Computed values

## hydroxylated α-cristobalite SiO$_{2}$(101) (single silanols, 4.9 OH/nm²), Cl atom (bonded to Ta; Cl-Ta 2.25 Å) of intact adsorbed TaCl5, θ = 0.61 nm⁻²
HSE06 ΔSCF on r²SCAN+rVV10 geometries results
remark: not checked against measurements
Cl 2p3/2 core-level shift relative to Cl bonded to Ta in gas-phase TaCl$_{5}$ (heavy-atom neighbor at 2.27 Å): -0.91 eV

## the gas-phase dissociation CF3CH2OCF2CHF2 → CHF2CF2OCH2 + CF3, parent molecule: 1,1,2,2-tetrafluoroethyl 2,2,2-trifluoroethyl ether
ωB97M-V//ωB97X-D3(BJ) results
remark: not checked against measurements
energy required to break the bond at T = 0 K: 4.14 eV

## N vacancy close to the Si$_{3}$N$_{4}$/Al$_{0.25}$Ga$_{0.75}$N interface for the two polar orientations of Al$_{0.25}$Ga$_{0.75}$N, Si$_{3}$N$_{4}$/Al$_{0.25}$Ga$_{0.75}$N interface #2 (N-polar, (000$\bar{1}$)), 5.3 Å on the amorphous Si$_{3}$N$_{4}$ side, bonded to 3 Si
hybrid DFT (HSE06) results
remark: one site in one model
spin-only total magnetic moment of the supercell, charge state +2: 1 μ_B
minimum Si–Si distance across the vacancy (q = +2): 3.41 Å
maximum Hirshfeld spin moment on a single atom (Si), charge state +2: 0.57 μ_B

## CHCC adsorbed on the Ir (211) facet
rev-vdW-DF2 results
remark: this method missed its lab check
energy of formation from CH$_{4}$(g) and H$_{2}$(g): 3.44 eV

## O-site vacancy in 1:3 In:Zn amorphous oxide (cation atomic ratio), independent structural model 1 with 153 atoms
DD-PBE0 + transition-state theory with r²SCAN prefactors results
remark: a learned potential made the glass; not checked against measurements
log₁₀(D / cm² s⁻¹) in charge state +2 at 100 °C: -13.2
log₁₀(D / cm² s⁻¹) in charge state +2 at 200 °C: -10.7
log₁₀(D / cm² s⁻¹) in charge state +2 at 300 °C: -9.2
log₁₀(D / cm² s⁻¹) in charge state +2 at 400 °C: -8.1

## isolated Mg⁰–Tc⁰ atom pair, spin-polarized (unrestricted), lowest state found
scalar-relativistic r²SCAN results
S² expectation value at an internuclear distance of 1.1 Å: 0.78
S² expectation value at an internuclear distance of 1.2 Å: 0.79
S² expectation value at an internuclear distance of 1.3 Å: 0.81
S² expectation value at an internuclear distance of 1.4 Å: 3.77
S² expectation value at an internuclear distance of 1.5 Å: 3.82
S² expectation value at an internuclear distance of 1.6 Å: 3.86

## OH-covered m-ZrO$_{2}$($\bar{1}$11) with 4.5 nm⁻² bridge-bonded OH, after one-for-one F-for-OH exchange of 0.8 OH nm⁻², simulation cell with a 1.33 nm² cross-section parallel to the surface
r²SCAN+rVV10 results
mean Bader charge of added F bonded to 1 Zr: -0.75 e
d(F-Zr), mean for added F bonded to 1 Zr: 1.977 Å

## the gas-phase abstraction TiBr4 + H → TiBr3 + HBr
transition-state theory with Eckart tunneling on r²SCAN-D4//ωB97X-D3(BJ) results
remark: not checked against measurements
log10 of the high-pressure-limit rate constant (cm³ molecule⁻¹ s⁻¹) at 100 °C: -9.6
log10 of the high-pressure-limit rate constant (cm³ molecule⁻¹ s⁻¹) at 200 °C: -9.5
log10 of the high-pressure-limit rate constant (cm³ molecule⁻¹ s⁻¹) at 300 °C: -9.5
log10 of the high-pressure-limit rate constant (cm³ molecule⁻¹ s⁻¹) at 400 °C: -9.4